DFT results

## low-density a-InGaZnO₄ model with ρ = 5.24 g·cm⁻³, In atom (neighbours O at 2.04, 2.11, 2.16 and 2.51 Å; nearest metal Zn at 3.05 Å; 1.94 Å from the defect) with the most spin in its sphere at an O vacancy holding one H (charge 0; as H on metal; the missing O was bonded to 2 In and 1 Zn; nearest metals In at 1.8 Å, In at 1.9 Å, Zn at 2.2 Å, Zn at 2.5 Å and In at 3.5 Å)
DFT-r2SCAN results
remark: a learned potential made the glass; this form is never the stable one in HSE06
s-channel spin population in the atom's projector augmented-wave sphere: 0.086 electrons
p-orbital spin population in the atom's PAW sphere: 0.063 electrons
d contribution to the atomic spin moment inside the PAW sphere: 0.010 electrons